crystal  symmetry  method  alloy formation enthalpy from the Fm-3m parent compounds YAs and LaAs [meV atom⁻¹]
cubic La3YAs4  Pm-3m  DFT (LDA)  37.24